According to DFT (r2SCAN), the neutral V_{Al} defect (12-fold site) in Al2Co2Mo3Pt in Pm (32-atom cell, from the pure elements) (remark: doubtful) has a formation energy of 1.20 eV.